{"formula": "SiGe", "case": "F migration by the interstitial mechanism, ordered zinc-blende, charge -1", "xc": "RPA+ on HSE06's orbitals", "remark": "not checked against measurements", "migration barrier in all three dimensions [eV]": 0.94}
{"formula": "Ca2Hf7O16", "sg": "R-3", "case": "diffusion of interstitial calcium, ion charge: 2, path: the easiest", "xc": "r²SCAN on a learned potential's paths", "E_m [eV]": 1.47}
{"formula": "orthorhombic yttrium fluoride", "case": "diffusion of interstitial nitrogen, 3- charge state", "xc": "RPA+ on HSE06's orbitals", "remark": "r2SCAN's barrier changed by +0.31 eV from the smaller supercell to the larger, so it may not be converged in the cell's size; r2SCAN's value in the smaller cell, where this and the later corrections are taken, differs from the larger cell's by 0.31 eV; this method missed its lab check", "[0 0 1] migration barrier [eV]": 1.63}
{"formula": "MnP-type PtGe", "sg": "Pnma", "case": "Ge migration by the interstitial mechanism, path: the easiest", "xc": "r²SCAN on a learned potential's paths", "E_m [eV]": 0.52}
{"formula": "HfO2", "sg": "Pca21", "case": "Mg migration by the interstitial mechanism, polar orthorhombic, charge +2", "xc": "HSE06 hybrid DFT", "[0 0 1] migration barrier [eV]": 2.41}
{"formula": "Ge", "sg": "Fd-3m", "case": "Mn migration by the interstitial mechanism, diamond-cubic, charge +2, unpaired electrons: 5", "xc": "r2SCAN meta-GGA", "energy barrier for three-dimensional migration [eV]": 0.50}
{"formula": "wurtzite aluminum nitride", "case": "diffusion of interstitial beryllium, 2+ charge state", "xc": "HSE06 hybrid DFT", "remark": "The lowest form's or the saddle's largest moves, in the smaller cell and then in HSE06, add up to over 0.8 Å, so HSE06's value is less sure; this method missed its lab check", "E_mig (within the (0 0 1) plane) [eV]": 0.92}
{"formula": "zircon-type ZrSiO4", "case": "diffusion of interstitial hydrogen, 1- charge state", "xc": "r2SCAN meta-GGA", "energy barrier for three-dimensional migration [eV]": 0.38}
{"formula": "diamond-cubic silicon", "case": "diffusion of interstitial nickel, neutral charge state", "xc": "CCSD(T) embedded in RPA+", "remark": "In this method r2SCAN's two structures are level within 0.03 eV, so they probably aren't its own minimum and saddle, and its own barrier may be higher", "migration barrier in all three dimensions [eV]": 0.00}
{"formula": "4H-silicon carbide", "case": "silicon-vacancy-assisted migration of silicon-site tellurium, 1+ charge state, unpaired electrons: 1", "xc": "r2SCAN meta-GGA", "remark": "this method missed its lab check", "E_mig (within the (0 0 1) plane) [eV]": 5.63}
{"formula": "α-quartz germanium dioxide", "case": "diffusion of interstitial carbon, 4+ charge state", "xc": "HSE06 hybrid DFT", "remark": "r2SCAN's barrier changed by +0.40 eV from the smaller supercell to the larger, so it may not be converged in the cell's size; In r2SCAN a form with the displaced host atom further from the guest, or the host further rearranged, lies up to 0.3 eV below the lowest compact form; r2SCAN's value in the smaller cell, where this and the later corrections are taken, differs from the larger cell's by 0.40 eV; this method missed its lab check", "migration barrier in all three dimensions [eV]": 1.59}
{"formula": "diamond-cubic carbon", "case": "diffusion of interstitial beryllium, 2+ charge state", "xc": "HSE06 hybrid DFT", "energy barrier for three-dimensional migration [eV]": 1.41}
{"formula": "DySe", "sg": "Fm-3m", "case": "Se migration by the interstitial mechanism, path: the easiest", "xc": "r²SCAN on a learned potential's paths", "E_m [eV]": 0.32}
{"formula": "θ-alumina", "case": "aluminum-vacancy-assisted migration of aluminum-site germanium, 2- charge state", "xc": "r2SCAN meta-GGA", "remark": "this method missed its lab check", "[0 1 0] migration barrier [eV]": 3.01}
{"formula": "ZrO2", "sg": "P21/c", "case": "Sn migration by the interstitial mechanism, monoclinic, charge +4", "xc": "r2SCAN meta-GGA", "[1 0 1] migration barrier [eV]": 2.27, "upper limit of the migration energy for three-dimensional diffusion [eV]": 2.44}
{"formula": "ZrPt5Si", "sg": "P4/mmm", "case": "Pt migration by the interstitial mechanism, path: the easiest", "xc": "r²SCAN on a learned potential's paths", "E_m [eV]": 1.31}